Computed values

am-InGaZnO₄, Zn atom (bonded to 5 O at 1.97 to 2.29 Å), defect-free, melt-quenched sample 3 / HSE06 on r²SCAN geometries (remark: such values missed their lab check; a learned potential made the glass) / electric quadrupole interaction constant C_Q(⁶⁷Zn) -15.0 MHz